DFT results

Calculations on Mn₆CoIr (space group Amm2) with DFT-r2SCAN yield a formation energy from the elements of -0.22 eV per atom.

Calculations on Na₂LiAlAs₂ (space group Cmce) with DFT-HSE06 yield a calculated smallest direct gap of 2.11 eV and a calculated band gap with SOC of 2.04 eV.

Calculations on K₂LiMnCl₆ (space group P3̄m1) with r2SCAN+U+rVV10 yield an opaque-surface solar absorptance α_sol of 85 %, a VLT (10 nm film) of 96 %, a hyperbolic window width of 0.52 eV and a mean ε2 over 800–2500 nm (interband only, no Drude term) of 0.91.

Calculations on La₂RuAg (space group P2/m) with DFT-r2SCAN yield a formation energy from the elements of -0.25 eV per atom.

With DFT-r2SCAN, we obtain for La₄AgAuN (space group Cmcm) a volume-normalised absorption cross-section of a small spherical particle in water over 400–700 nm of 28 μm²/μm³ and a volume-normalised absorption cross-section of a small spherical particle in water over 700–1350 nm of 7.8 μm²/μm³.

With r2SCAN+rVV10, we obtain for La₂YMgO (space group P4/mmm) an Y–O nearest-neighbor distance of 2.36 Å, a La–O nearest-neighbor distance of 2.59 Å and a La–Mg nearest-neighbor distance of 3.50 Å.

Calculations on CaRh2Al2 (space group P4/mbm) with DFT-r2SCAN yield an imaginary part of the interband dielectric function at 3 eV of 10 and an imaginary part of the interband dielectric function at 5 eV of 7.6.

With DFT-r2SCAN, we obtain for In6GaSn5 (space group Immm) a hyperbolic window width of 0.00 eV and a mean ε2 over 800–2500 nm (interband only, no Drude term) of 114.

With DFT-r2SCAN, we obtain for FePt₅Cu₂ (space group I4/mmm) an imaginary part of the interband dielectric function at 0.5 eV of 97, an imaginary part of the interband dielectric function at 0.75 eV of 78, an imaginary part of the interband dielectric function at 1 eV of 75, an imaginary part of the interband dielectric function at 1.25 eV of 54, an imaginary part of the interband dielectric function at 1.5 eV of 43 and an imaginary part of the interband dielectric function at 2 eV of 30.

Calculations on LaCo3B2 (space group P6/mmm) with DFT-r2SCAN yield a Co–B nearest-neighbor distance of 2.10 Å and a shortest La–La bond length of 2.94 Å.

Calculations on Tl2PbZrSe4 (space group C2/c) with r2SCAN+rVV10 yield a mean Bader charge on thallium atoms of 0.57 e, a mean Bader charge on lead atoms of 0.96 e, a mean Bader charge on zirconium atoms of 2.03 e and a mean Bader charge on selenium atoms of -1.03 e.

With r2SCAN+U, we obtain for Sr₆Ca₂Mn₅Fe₃O₂₄ (space group P2) a saturation magnetization of 0.40 T and a spin polarization ratio at the Fermi level of 73 %.

With DFT-r2SCAN, we obtain for ScPd₃Zn₂ (space group Cmmm) an imaginary part of the interband dielectric function at 0.5 eV of 64, an imaginary part of the interband dielectric function at 0.75 eV of 37, an imaginary part of the interband dielectric function at 1 eV of 27, an imaginary part of the interband dielectric function at 1.25 eV of 23, an imaginary part of the interband dielectric function at 1.5 eV of 24 and an imaginary part of the interband dielectric function at 2 eV of 21.

Calculations on PbYbCuSe₃ (space group Cmcm) with DFT-r2SCAN yield an occupation n_3d per Cu atom of 9.7, a barycentre of the filled part of the Cu 3d band referenced to the Fermi energy of -2.09 eV, an occupation n_4p per Se atom of 4.6 and a barycentre of the filled part of the Se 4p band referenced to the Fermi energy of -2.55 eV.

With DFT-r2SCAN, we obtain for Mg₄CuIn₃ (space group P4/mmm) a volume of 20.8 Å³ per atom.

Calculations on Y₂Rh₂ZnAl (space group Ibam) with DFT-r2SCAN yield a partial DOS of Y 4d states at EF per eV and Y atom of 0.68, a partial DOS of Rh 4d states at EF per eV and Rh atom of 0.35, a partial DOS of Zn 3d states at EF per eV and Zn atom of 0.009 and a partial DOS of Al 3p states at EF per eV and Al atom of 0.61.

Calculations on K₂CeYSe₄ (space group P2/m) with r2SCAN+rVV10 yield an average Bader volume of K of 21.5 Å³, an average Bader volume of Ce of 21.2 Å³, an average Bader volume of Y of 15.6 Å³ and an average Bader volume of Se of 39.8 Å³.

Calculations on Ag3In(AsO4)2 (space group C2/m) with r2SCAN shifted to the HSE06 gap yield a real part of the refractive index for E ∥ b at 589 nm of 1.99, a refractive index at 589 nm in a direction 25° from the a axis of 2.02 and a refractive index at 23° from [001] at a wavelength of 589 nm of 2.05.

Calculations on Ag₂Ga₄Al₃ (space group P1̄) with DFT-r2SCAN yield an average Bader volume of Ag of 20.9 Å³, an average Bader volume of Ga of 19.1 Å³ and an average Bader volume of Al of 13.1 Å³.

With r2SCAN+rVV10 shifted to the HSE06 gap, we obtain for C16H12Cl2HgN4O2 (space group P-1) a refractive index in the long-wavelength limit of 1.92, a high-frequency relative permittivity of 3.69, a refractive index at a wavelength of 589 nm of 2.01, a long-wavelength refractive-index anisotropy of 0.583, a refractive-index anisotropy at 589 nm of 0.722 and an Abbe number of 12.

With DFT-r2SCAN, we obtain for Ba2RhAu (space group P21/m) a real permittivity ε′ at 633 nm of 2.9 and an ε″(633 nm) of 17.

Calculations on C₁₂H₁₈O₂S (space group C2) with r2SCAN+rVV10 yield an occupation n_2p per C atom of 3.0, a centroid of the occupied C 2p PDOS (E_VBM = 0) of -4.48 eV, an occupation n_1s per H atom of 0.7, a centroid of the occupied H 1s PDOS (E_VBM = 0) of -5.15 eV, an occupation n_2p per O atom of 4.8 and a centroid of the occupied O 2p PDOS (E_VBM = 0) of -3.01 eV.

Calculations on Ba₂PoO₅ (space group C2/c) with DFT-HSE06 yield a calculated band gap Eg of 2.73 eV.

Calculations on CsRb₂Pb₂F₇ (space group C2/m) with r2SCAN shifted to the HSE06 gap yield a direct absorption edge (α = 1 μm⁻¹) of 4.74 eV, a calculated absorption edge offset above Eg of 0.18 eV, a direct absorption edge (α = 10 μm⁻¹) of 5.17 eV, an α_direct at λ = 589 nm of 0.00 per μm and an ideal solar cell efficiency for a 0.5 μm thick absorber with direct absorption only of 0.0 %.